K4CuAgSbBi (Cm)
functional: N12
hole effective mass m_h* harmonically averaged over directions: 1.254 m₀
energy of mixing ΔE_mix (reference states: K₄Cu₂SbBi and K₄Ag₂SbBi, both in space group Amm2): 1.587 meV/atom

Ag1 Ga1 S3 Zn1 (Cm, #8)
functional: DFT (PBEsol)
remark: doubtful
hole effective mass m_h* harmonically averaged over directions: 1.054 m₀

Cu1 Li2 S4 Sb1 (Pc, #7)
functional: DFT (PBEsol)
hole effective mass m_h* harmonically averaged over directions: 0.796 m₀
energy of mixing ΔE_mix (reference states: Cu₃SbS₄ and Li₃SbS₄, both in space group Pmn21): 0.520 meV/atom

AlInB8P6Sb4 (Pm)
functional: r2SCAN+rVV10
hole effective mass m_h* harmonically averaged over directions: 0.288 m₀
median ħω of optical transitions: 5.068 eV
energy of mixing ΔE_mix (reference states: InB₄P₃Sb₂ and AlB₄P₃Sb₂, both in space group R3m): -2.643 meV/atom